Simulation summary

| crystal | symmetry | functional | result |
|---|---|---|---|
| Rb2LuInBr6 | P21/c | HSE06 | calculated smallest direct gap 3.97 eV |
| Li5NCl2 | R-3m | HSE06 | calculated smallest direct gap 3.20 eV |
| Rb2PdF5 | P4/mmm | HSE06 | calculated smallest direct gap 3.02 eV; volumetric mass density 3.82 g/cm3 |
| CsIF6 | Fm-3m | HSE06 | calculated smallest direct gap 5.45 eV |
| Mg5B6O14 | P-1 | PBE0 | calculated smallest direct gap 7.87 eV; volumetric mass density 2.81 g/cm3; E_hull (compound itself excluded from the hull) 23 meV/atom |
| NaBF4 | Cmcm | PBE | calculated smallest direct gap 7.64 eV |
| Ga3IrSe3 | R3m | HSE06 | calculated smallest direct gap 1.94 eV |
| MnCrF5 | C2/c | HSE06 | calculated smallest direct gap 4.11 eV |